Compound & Symmetry & Method & Result \\
\hline
Fe4O5F3 & P1 & r²SCAN+U & hole effective mass along [010] 1.9 m_0; hole effective mass m$_{h}$* at 23° to the [10$\bar{1}$] axis 22 m_0 \\
VNi$_{3}$Pt & Cm, No. 8 & r2SCAN & resistivity–mean free path product along the worst axis 15.4 ×10⁻¹⁶ Ω m²; charge-current spin polarization P$_{j}$ 22 % \\